Computed values

C$_{15}$H$_{13}$N$_{3}$OS$_{2}$ in No. 2; r2SCAN+rVV10 shifted to the HSE06 gap; refractive index at 589 nm for light polarized at 47° to b 1.65; 589 nm refractive index for polarization 43° off the c-axis 1.91; real part of the refractive index at 589 nm with the electric field 32° off the a axis 2.12
Cd$_{2}$PCl$_{2}$ in No. 14; r2SCAN shifted to the HSE06 gap; n (λ = 589 nm, E nearly ⊥ ab) 2.37; refractive index at 589 nm for light polarized along b 2.38; real part of the refractive index at 589 nm with the electric field 3° off the a axis 2.38